Computed values

According to r2SCAN+U, orthorhombic PdMoF₈ (space group #46) has an E_f of -2.13 eV atom⁻¹.

According to PBE, hexagonal Cr₅Si₃B (space group #193) has a shear modulus of 128 GPa and a Young's modulus (Y) of 319 GPa.